Calculated properties

conversion of adsorbed CH3OH to adsorbed CH3O plus adsorbed hydrogen on Ru(10-15) covered beforehand by 2.2 TMM per nm², 1.35 nm² cell, tmm: trimethylenemethane by harmonic transition-state theory on optB88-vdW//rev-vdW-DF2 (remark: the same calculation in rev-vdW-DF2 missed its lab check on clean surfaces' barriers; the layer has a lower arrangement that the search missed; counts from the reactant's rearranged layer; the top may be too high, as its layer is in a higher form than the reactant's; the search may have missed a lower arrangement of the layer; any barrier to entering the layer is left out) → decadic logarithm of the reactive sticking coefficient at 300 °C in the absence of blocking by the layer 0.0
H abstraction from CH3OH* forming CH3O* and H* on Mo(110) functionalized with 2.3 acac per nm², 1.75 nm² cell, acac: acetylacetonate by harmonic transition-state theory on rev-vdW-DF2 (remark: this method missed its lab check on clean surfaces' barriers; the layer has a lower arrangement that the search missed; the barrier may be too high, as the path starts above the reactants' lowest state; any barrier to entering the layer is left out) → decadic logarithm of the reactive sticking coefficient at 300 °C in the absence of blocking by the layer -0.4
RhH(CO)4* dissociation to Rh(CO)4* + H* on CO/Rh(111) with 6.0 CO species/nm², supercell area of 1.01 nm² by harmonic transition-state theory on rev-vdW-DF2 (remark: this method missed its lab check on clean surfaces' barriers; the layer rearranges into a higher form than its reference, and a lower one may exist; any barrier to entering the layer is left out) → decadic logarithm of the reactive sticking coefficient at 300 °C in the absence of blocking by the layer 0.0